the (010) Th₂SiGe surface (Pmc2₁, no. 26) (11.7 Å thick film) was studied in PBEsol, where its DOS within ~0.2 eV of E_F equals 0.906 states/eV per atom.
A 2D slab of As₂Sb₂SeTe₅ (Pm, no. 6) (1L) was studied in PBEsol+D3(BJ), where its formation enthalpy equals 0.08 eV per atom.
the (100) Cd₃F₂Br₄ surface (I4/mmm, no. 139) (11.9 Å thick film) was studied in LDA, where its E_surf equals 0.26 J/m2.
A neutral Ta-on-Ti antisite (Ta_Ti) in TiWTa₂Si₄ (Pmm2, no. 25) (pure-element reservoirs, 32-atom supercell) was studied in LDA (remark: doubtful: it includes the strain energy of another functional's geometry), where its E_form equals 0.46 eV.
NiRuPt₂Si₄ (Pm, no. 6) was studied in PBEsol, where its calculated E_g equals 0.00 eV.
A 2D slab of 1T-hafnium(IV) selenide (2 monolayers) was studied in PBE0@PBE, where its calculated E_g equals 1.86 eV. In experiments on bulk HfSe2 (CdI2 type, P-3m1), the band gap is 1.13 eV (indirect, optical absorption).
Within PBEsol, the (010) TiRuHfN₃ surface (Imm2, no. 44) (4.1 Å thick film) is found to have a mean nearest-neighbour (NN) spacing of 2.028 Å, a film thickness (nucleus to nucleus) of 2.316 Å and a shortest interatomic distance d_min of 1.986 Å.
Ti on the Zr site (Ti_Zr) (site 2 of 2) in Zr₃HfO₈ (Pmm2, no. 25) (1 of 6 replaced) was studied in PBEsol, where its calculated maximum bandgap in the neighbourhood of the Fermi energy equals 3.350 eV and its calculated E_LUMO − E_HOMO equals 3.350 eV.
Within PBEsol, a (11-20) film of AuAg (about 7 Å thick) (remark: doubtful) is found to have a DOS within ~0.2 eV of E_F of 0.347 states/eV per atom.
B₄PN₃ (P4̄3m, no. 215) was studied in PBEsol, where its directionally averaged hole effective mass (harmonic mean) equals 0.418 m_0.
Within r²SCAN, Sc4Y3N7 (C2/m) is found to have a calculated maximum bandgap in the neighbourhood of the Fermi energy of 0.447 eV and a calculated E_LUMO − E_HOMO of 0.447 eV.
VMo₃S₈ (Pmm2, no. 25) was studied in GFN1-xTB (tight binding) (remark: doubtful: it relaxed to a cell whose proportions differ from the given one's by over 8%), where its B_0 equals 48 GPa.